First-principles data

iron vanadate-II was studied in r2SCAN+U, where its formation energy per atom equals -2.1 eV per atom. Measurements on FeVO4 (P-1) find a formation enthalpy of -277.72 kcal/mol (298 K).
Ga3TiO6 (C2/m) was studied in r2SCAN+U, where its maximum atomic magnetic moment μ<sub>max</sub> equals 0.64 μ_B, its magnetization equals 0.00 T and its E(lowest non-FM order) − E(FM) equals -112 meV per magnetic atom.
Within r²SCAN, trigonal SrNb (P-3m1, No. 164) is found to have a magnetic moment of 0.0 μ_B/atom.
Within r²SCAN, the (10-12) surface plane of hexagonal ScZn<sub>2</sub> (P6<sub>3</sub>/mmc, No. 194) is found to have a work function of 3.5 eV.
Within r²SCAN, rhombohedral Mg<sub>3</sub>InN<sub>3</sub> (R3m, No. 160) is found to have a bulk modulus of 122 GPa.
The (02-21) surface of TaMn2Fe6 (R-3) was studied in r²SCAN, where its work function equals 4.2 eV.
Ti5CoC5 (P4/nmm) was studied in r²SCAN, where its V/N equals 10 Å³/atom.
tetragonal Sc<sub>2</sub>Fe<sub>3</sub>Si<sub>3</sub> (P4/nmm, No. 129) was studied in r²SCAN, where its calculated density equals 4.75 g/cc, its formation energy with respect to competing phases equals 21 meV atom⁻¹, its cohesive energy of the solid equals 5.07 eV per atom and its electronic density of states at the Fermi level N(E<sub>F</sub>) equals 0.45 per eV per atom.
The (10-10) surface plane of hexagonal Ba<sub>4</sub>TiIr<sub>2</sub>O<sub>12</sub> (P6<sub>3</sub>mc, No. 186) was studied in r²SCAN, where its E<sub>vac</sub> − E<sub>VBM</sub> equals 3.8 eV.
Within r²SCAN, tetragonal VCr<sub>3</sub>Ni<sub>3</sub> (I4mm, No. 107) is found to have a V/N of 12 Å³/atom.
ZrIn2 (I41/amd) was studied in derived from r2SCAN and from the RPA on formation and cohesion (on r2SCAN's orbitals), where its absolute difference between the RPA and DFT formation energies equals 0.03 eV per atom.
trigonal InAl<sub>2</sub>BS<sub>6</sub> (P3<sub>1</sub>, No. 144) was studied in r²SCAN, where its bulk modulus equals 42 GPa.